compound & case & theory & remark & result \\
\hline
α-cristobalite SiO$_{2}$(101) with a single-silanol density of 4.9 nm⁻² & reaction O-H* + SiH2I2 → O-SiHI2* + H2 (first ligand exchange), 1.63 nm² cell & transition-state theory on HSE06-D3(BJ)//r²SCAN+rVV10 with a ωB97M-V cluster correction & r2SCAN+rVV10 missed its lab check on barriers & log10 of the rate of crossing the barrier in s⁻¹ (from the gas at 1 Torr, per free site, 100 °C) -12.3; log10 of the rate of crossing the barrier in s⁻¹ (from the gas at 1 Torr, per free site, 200 °C) -9.7; log10 of the rate of crossing the barrier in s⁻¹ (from the gas at 1 Torr, per free site, 300 °C) -8.0; log10 of the rate of crossing the barrier in s⁻¹ (from the gas at 1 Torr, per free site, 400 °C) -6.8; log10 of the rate constant of crossing the barrier in s⁻¹ (from the adsorbed state, 100 °C) -9.1; log10 of the rate constant of crossing the barrier in s⁻¹ (from the adsorbed state, 200 °C) -4.7 \\
otherwise H-terminated Si(001)-(2×1) & reaction SiH3Cl(g) → SiH2Cl* + H* (dissociative adsorption; SiH2Cl goes to the Ge atom and H to the Si atom) at the two atoms of one dimer (bare Si and bare Ge), 2.36 nm² cell & transition-state theory on RPBE//r²SCAN+rVV10 & r2SCAN+rVV10 missed its lab check on barriers & log10 of the rate of crossing the barrier in s⁻¹ (from the gas at 1 Torr, per free site, 400 °C) -1.0; log10 of the rate of crossing the barrier in s⁻¹ (from the gas at 1 Torr, per free site, 600 °C) -0.3; log10 of the rate of crossing the barrier in s⁻¹ (from the gas at 1 Torr, per free site, 800 °C) 0.2; log10 of the rate of crossing the barrier in s⁻¹ (from the gas at 1 Torr, per free site, 1000 °C) 0.5 \\
CH$_{3}$/Si(111) at 1 ML coverage (one CH$_{3}$ on every topmost Si) & etch step (*Si)3Si(CH3) + H2O(g) → (*Si)2Si(CH3)(OH) + *SiH (H2O breaking the Si-Si back bond), 1.15 nm² cell & transition-state theory on rev-vdW-DF2//r²SCAN+rVV10 & r2SCAN+rVV10 missed its lab check on barriers & log10 of the rate of crossing the barrier in s⁻¹ (from the gas at 1 Torr, per free site, 25 °C) -40.4; log10 of the rate of crossing the barrier in s⁻¹ (from the gas at 1 Torr, per free site, 250 °C) -22.3; log10 of the rate of crossing the barrier in s⁻¹ (from the gas at 1 Torr, per free site, 600 °C) -12.5; log10 of the rate constant of crossing the barrier in s⁻¹ (from the adsorbed state, 25 °C) -33.8 \\
otherwise Cl-terminated Ge(001)-(2×1) & reaction SiHCl3(g) → SiHCl2* + Cl* (dissociative adsorption) at the two atoms of one dimer (bare Ge and bare Ge), 2.56 nm² cell & transition-state theory on RPBE//r²SCAN+rVV10 & r2SCAN+rVV10 missed its lab check on barriers & log10 of the rate of crossing the barrier in s⁻¹ (from the gas at 1 Torr, per free site, 300 °C) -8.9; log10 of the rate of crossing the barrier in s⁻¹ (from the gas at 1 Torr, per free site, 400 °C) -7.5; log10 of the rate of crossing the barrier in s⁻¹ (from the gas at 1 Torr, per free site, 500 °C) -6.4 \\
hydroxyl-terminated monoclinic-phase HfO$_{2}$(001) carrying 7.6 bridging OH groups per nm² & etch step *Hf + *OH + HF(g) → *Hf-F + H2O(g) (HF turning OH into H2O), 1.06 nm² cell & transition-state theory on ωB97M-V//r²SCAN+rVV10 & not checked against measurements; the barrier may be largely the molecule's release from another site; the products lie above the transition state & log10 of the rate of crossing the barrier in s⁻¹ (from the gas at 1 Torr, per free site, 600 °C) 4.0; log10 of the rate constant of crossing the barrier in s⁻¹ (from the adsorbed state, 25 °C) 7.1; log10 of the rate constant of crossing the barrier in s⁻¹ (from the adsorbed state, 250 °C) 9.5; log10 of the rate constant of crossing the barrier in s⁻¹ (from the adsorbed state, 600 °C) 10.8 \\
β-Si3N4(0001) with 6.0 NH2 and 6.0 NH per nm² & reaction N-HfCl2(NH2)* + NH3 → N-HfCl(NH2)2* + HCl (co-reactant's ligand exchange; following N-H* + HfCl4 → N-HfCl3* + HCl and then N-HfCl3* + NH3 → N-HfCl2(NH2)* + HCl; the grafted Hf is bonded to one N and three NH2 of the surface), 1.50 nm² cell & transition-state theory on HSE06-D3(BJ)//r²SCAN+rVV10 & r2SCAN+rVV10 missed its lab check on barriers; the products lie above the transition state & log10 of the rate of crossing the barrier in s⁻¹ (from the gas at 1 Torr, per free site, 100 °C) -4.6; log10 of the rate of crossing the barrier in s⁻¹ (from the gas at 1 Torr, per free site, 200 °C) -3.1; log10 of the rate of crossing the barrier in s⁻¹ (from the gas at 1 Torr, per free site, 300 °C) -2.2; log10 of the rate of crossing the barrier in s⁻¹ (from the gas at 1 Torr, per free site, 400 °C) -1.5; log10 of the rate constant of crossing the barrier in s⁻¹ (from an intermediate, 100 °C) -2.2; log10 of the rate constant of crossing the barrier in s⁻¹ (from an intermediate, 200 °C) 0.9 \\